DFT results

tetragonal ZrO2(100) covered by orthorhombic Sr2PdO3(001) by r²SCAN+rVV10 => interface separation energy 1.84 J/m2, minimum distance across the interface d_min 2.07 Å, interface dipole potential step ΔV -2.29 eV